DFT results

amorphous SiO2 with 4.1×10¹⁴ OH/cm², iodoethane adsorbed, in-plane cell area 1.45 nm² by ωB97M-V//r2SCAN+rVV10 (remark: not checked against measurements; one patch of a glass that a learned potential made; the slab has a lower form) → molecular adsorption energy (negative if bound) -0.76 eV